formula & space group & system & method & result & experiment \\
\hline
Ti2Be2Al & P4/mbm & - & DFT-PBE & density 3.56 g/cm^3; energy relative to competing phases 9 meV/atom; E$_{coh}$ 4.56 eV atom⁻¹; electronic DOS g(E$_{F}$) 0.40 per eV per atom & - \\
VNaO$_{3}$ & #15 & no spin & DFT-r2SCAN & density 3.47 g/cm^3; E$_{coh}$ 5.20 eV atom⁻¹ & VNaO3 (β, metamunirite, Pnma): density = 2.92 g/cm³ (calculated from unit cell, X-ray) \\
MoNaF$_{4}$ & #13 & - & DFT-r2SCAN & density 3.93 g/cm^3; E$_{coh}$ 4.43 eV atom⁻¹ & - \\
Mg$_{2}$SiS$_{4}$ & #33 & - & DFT-r2SCAN & density 2.13 g/cm^3; energy relative to competing phases 88 meV/atom; E$_{coh}$ 4.08 eV atom⁻¹ & - \\